DFT results

orthorhombic silver thiophosphate (010) covered by cubic silver(111); r2SCAN+rVV10; shortest distance across: 2.64 Å; interface dipole: -0.429 eV
R-3c Cr2O3(0001) on F-43m CdSe(111)A; r2SCAN+rVV10; work of separation: 0.719 J/m²; shortest distance across: 2.35 Å; interface dipole: -0.189 eV
zircon (ZrSiO4); HSE06; computed band gap: 6.45 eV [measured: band gap 6.5 eV (body-centred tetragonal, approximate)]
In2Se3-tet/MgPSe3 vdW heterojunction; r2SCAN+rVV10 with HSE06 band edges; electron barrier from the lower sheet into the upper: -0.433 eV
tetragonal KGa3(112) covered by cubic NbIr3(100); r2SCAN+rVV10 (remark: this method failed a lab check: work of separation); work of separation: 3.65 J/m²
tetragonal copper indium telluride (110) covered by hexagonal palladium silicide (11-21); r2SCAN+rVV10; shortest distance across: 2.39 Å; interface dipole: 0.488 eV
P-3m1 MgBr2(0001) on P42/mnm SnO2(100); r2SCAN+rVV10; work of separation: 0.234 J/m²; shortest distance across: 3.19 Å; interface dipole: -0.301 eV
hexagonal zinc oxide (0001)A covered by cubic hafnium oxide (111), coincidence cell 2; r2SCAN+rVV10; work of separation: 2.06 J/m²; shortest distance across: 1.94 Å; interface dipole: -0.675 eV
rhombohedral AgScO2(0001)/monoclinic barium bismuthate (20-1); r2SCAN+rVV10 with HSE06 band edges; valence offset (film less substrate): -0.629 eV; conduction offset (film less substrate): 2.30 eV
SbSiTe3 (space group R-3); r²SCAN; formation energy: -0.15 eV/atom
tetragonal copper cadmium germanium selenide (001) covered by trigonal titanium disulfide (0001); r2SCAN+rVV10; work of separation: 0.442 J/m²; shortest distance across: 2.26 Å; interface dipole: 1.11 eV
cubic YRh2(110) covered by cubic lithium(110); r2SCAN+rVV10; work of separation: 2.30 J/m²; shortest distance across: 2.35 Å; contact potential: -0.976 eV
hexagonal molybdenum ditelluride (0001)/orthorhombic V2MoO8(010); r2SCAN+rVV10 with HSE06 band edges; valence offset (film less substrate): 1.51 eV; conduction offset (film less substrate): 0.774 eV
tetragonal copper zinc germanium sulfide (001) covered by tetragonal zirconia(001); r2SCAN+rVV10; work of separation: 0.913 J/m²; shortest distance across: 2.07 Å; interface dipole: -0.235 eV
orthorhombic zinc germanium nitride (100)/trigonal Hf2N2S(0001); r2SCAN+rVV10 with HSE06 band edges; valence offset (film less substrate): -0.836 eV; conduction offset (film less substrate): 0.678 eV
orthorhombic Ag2BaSnSe4(010) covered by cubic ScPt(110); r2SCAN+rVV10 (remark: this method failed a lab check: work of separation); work of separation: 1.55 J/m²